Computed values

According to rev-vdW-DF2//r²SCAN+rVV10, the reaction Si(SiH3)4(g) → Si(SiH3)3* + SiH3* (dissociative adsorption) at neighbouring atoms of two dimers in one row (bare Si and bare Si) on otherwise H-covered Si(001)-2×1 (2.36 nm² cell) (remark: r2SCAN+rVV10 missed its lab check on barriers; a lower path may exist) has an activation energy from the adsorbed state of 0.47 eV, a TS energy vs. separated reactants of -0.21 eV, an E_a,rev of 2.62 eV and an energetic span δE, max(E_j − E_i) with state j after state i of 0.47 eV.
At the GGA-PBEsol level, the band of the rock of CH3 bonded to C (mixed with the rock of CH2 bonded to C and N; the higher in wavenumber of 2 such; one mode per cell) at the reacting site before the step O-SiH2(NEt2)* + H2O → O-SiH2(OH)* + HNEt2 (earlier: SiH2(NEt2)2 binds at O-H and loses NEt2 as HNEt2) on amorphous InGaZnO4 with 6.9 OH per nm² (1.2 nm² cell) (remark: not checked against measurements; one small patch, and a learned potential made the glass) shows an IR intensity per cell with the field normal to the surface of 1.0 km/mol.
At the RPBE level, the IrO2(110)-supported Rh_4 cluster (bare support) (lowest-energy geometry found, no chemical reaction with the support) (remark: the same calculation in r2SCAN+rVV10 missed its lab check; may include a change of the surface itself; the thin slab distorts) shows a binding energy per atom relative to isolated adatoms (positive = bound) of 0.71 eV, an energy to remove one atom from the cluster as an isolated adatom of 1.47 eV, an energy per atom relative to the bulk metal of 1.11 eV, a per-atom atomisation energy of the adsorbed cluster into gas-phase atoms, leaving the clean slab of 3.87 eV and a fragmentation energy, N → 2 + 2 atoms, both fragments adsorbed of 0.65 eV.
According to CCSD(T)//ωB97X-D3(BJ), the vapor-phase conversion of SnH2(CH3)2 and BH3 into SnH3(CH3) and BH2CH3 by exchange of ligands (remark: not checked against measurements; its basis overbinds saddles with such heavy atoms, so the barrier is probably too low) has a ΔH‡(298 K) relative to separated reactants on the singlet surface of 30.9 kJ mol⁻¹.